Calculated properties

Ti3TaC2N2 (R-3m) | r²SCAN | cell volume per atom 10.1 Å³/atom
AgC4N3 (Ima2) | r2SCAN+rVV10 | hole mass along the a-axis 1.2 m_0 | c-axis hole effective mass 3.4 m_0 | m_h* (∥ b) 6.4 m_0